H_i⁰ in tetragonal Mg2Sc3Ag in P4/mmm (24-atom supercell, referenced to the pure elements) was studied in DFT (LDA) (remark: doubtful: it includes the strain energy of another functional's geometry), where its defect formation energy equals -0.71 eV.
Within PET-OMat-S (machine-learned potential), the (010) facet of orthorhombic Fe3B4 in Immm (7.4 Å thin film) is found to have a surface energy of 2.70 J/m².
orthorhombic In5AlAs2Sb4 in Pmm2 was studied in DFT (r2SCAN), where its density of states within about 0.4 eV of the Fermi level equals 0.400 states/eV per atom.
tetragonal ordered MgS0.2Se0.8 in I-4 was studied in DFT-PBEsol, where its hole mass (harmonic mean over directions) equals 0.540 m_e, its shear modulus (Hill average) equals 15.63 GPa, its Young's modulus (Hill average) equals 42.46 GPa, its elastic constant C11 equals 66.76 GPa, its elastic constant C12 equals 38.93 GPa and its elastic constant C13 equals 44.25 GPa.
A (001)-oriented film of Ti3SiC (with a thickness of about 12 Å, orientation given in the ordered crystal's own axes) was studied in hybrid DFT (HSE06), where its work function equals 4.08 eV.
The (11-20) facet of trigonal IrCo4Ni3 in P3m1 (3.8 Å thin film) was studied in HSE12s (remark: doubtful: the cells may be in different spin or electronic states, so their differences needn't come from the stated change), where its density of states within about 0.2 eV of the Fermi level equals 0.172 states/eV per atom, its spin polarisation near the Fermi level equals 40.76 % and its largest spin moment on one atom equals 2.460 μB.
The (010) surface of MgHg2Te3 in Cc (20.6 Å film) was studied in PBEsol+D3(BJ), where its ionization potential equals 5.10 eV.
The (100) facet of tetragonal Zn2GaPN4 in I-4 (11.1 Å thin film) was studied in DFT-PBEsol, where its electron affinity equals 5.40 eV.
Within DFT (r2SCAN), V_Li⁰ in monoclinic LiMgCl2Br in P21/m (30-atom supercell) is found to have a net spin moment of the cell of 1 μB and a largest spin moment on one atom of 0.250 μB.
Within DFT (r2SCAN), ramsdellite-type TiO2 is found to have a median energy of the optical transitions of 6.066 eV.
Within HISS, the (010) facet of monoclinic Sr2FeNbO6 in P21/c (5.6 Å thin film) (remark: not the ground state) is found to have a calculated band gap of 3.94 eV. When bulk Sr2FeNbO6 (cubic double perovskite, Fm-3m) is measured, the band gap is 2.06 eV.
Within DFT (r2SCAN), V substituting for Zr in a sheet of Hf2ZrS4Se2 (1 in 4) is found to have a net spin moment of the cell of 1 μB and a largest spin moment on one atom of 1.079 μB.
Sb_S (site 2 of 2) in rhombohedral MnCr2GeS6 in R3 (sublattice concentration 1/18) was studied in DFT-PBEsol, where its density of states within about 0.4 eV of the Fermi level equals 0.460 states/eV per atom, its spin polarisation near the Fermi level equals -32.31 %, its net spin moment of the cell equals 23.78 μB and its largest spin moment on one atom equals 3.231 μB.
V5InBC in Imm2 was studied in vdW-DF2, where its volume equals 13.3 Å³ per atom.
A neutral Ca vacancy (next to 2 Se and 4 Te) in Ca2SeTe in P4/mmm (32-atom cell) was studied in DFT (r2SCAN), where its mean outward shift of the defect site's first shell of neighbours equals 0.014 Å and its largest shift of a host atom equals 0.167 Å.
The (100) surface of Ti3SnC in P4/mbm (8.9 Å film) was studied in DFT (r2SCAN), where its calculated band gap equals 0.00 eV.
The (100) surface of CaIr2In7 in I4/mmm (6.8 Å film) was studied in DFT (r2SCAN), where its surface energy equals 0.90 J/m².
Within optB86b-vdW, orthorhombic SrMn2SiGe in Cmcm (remark: doubtful: the result may owe much to the strain of another method's geometry) is found to have a largest spin moment on one atom of 3.140 μB.
Within DFT-PBEsol, monoclinic Sc5SiS5 in C2/m (remark: without LO-TO splitting) is found to have a top optical phonon of 391 cm⁻¹.
Within DFT-PBEsol, the (100) facet of tetragonal Na3SbS4 (10.6 Å thin film) is found to have an electron affinity of 4.10 eV.
orthorhombic Li2PbS2Se in Cmc21 was studied in PBEsol+D3, where its hole mass (harmonic mean over directions) equals 0.719 m_e.
tetragonal Hf5TaFe4 in P4/mmm was studied in hybrid DFT (HSE06) (remark: doubtful: it includes the strain energy of another functional's geometry), where its energy of formation equals 0.12 eV per atom.
V_Fe⁰ in hexagonal ZrFe6Ge6 in P6/mmm (39-atom supercell, referenced to the pure elements) was studied in PET-OMat-S (machine-learned potential) (remark: not the ground state), where its defect formation energy equals 0.76 eV.
Within hybrid DFT (HSE06), Sb substituting for Se in Cu3NbSeTe3 in R3m (1 in 4) (remark: doubtful: it includes the strain energy of another functional's geometry) is found to have a substitution energy of 2.33 eV.
V_Ag⁰ in monoclinic Ba2AgB2O6 in C2/m (66-atom supercell) was studied in hybrid DFT (HSE06), where its density of states within about 0.4 eV of the Fermi level equals 0.089 states/eV per atom.
Within DFT (LDA), Cd_Sn (site 1 of 2) in orthorhombic Mn2FeSn3 in Cmmm (sublattice concentration 1/18) (remark: doubtful: it includes the strain energy of another functional's geometry) is found to have a substitution energy of 1.28 eV.
Within r2SCAN+rVV10, Pb substituting for V in V in Im-3m (1 in 54) (remark: doubtful: it includes the strain energy of another functional's geometry) is found to have a substitution energy of 0.02 eV.
Within BEEF-vdW, S_P (site 3 of 3) in orthorhombic In7P6As in Imm2 (sublattice concentration 1/12) (remark: doubtful) is found to have a substitution energy of -0.13 eV.
A sheet of SiTe in Cmc21 (1 layer) was studied in HSE06+D3, where its ionization potential equals 4.87 eV.
Within DFT (r2SCAN), rhombohedral SrNiSi2 in R-3m is found to have a volume of 18.9 Å³ per atom.
A neutral Sc vacancy in Sc4Ru3Co in I4/mmm (32-atom cell) was studied in DFT-PBEsol, where its density of states within about 0.4 eV of the Fermi level equals 1.023 states/eV per atom.
Within DFT-PBEsol, Cd2Hg2ZnS5 in I-4m2 is found to have an elastic constant C13 of 57.04 GPa, an elastic constant C33 of 79.97 GPa, an elastic constant C44 of 27.39 GPa, a Poisson's ratio (Hill average) of 0.365, a longitudinal speed of sound in a polycrystal of 3.873 km/s and a transverse speed of sound in a polycrystal of 1.788 km/s.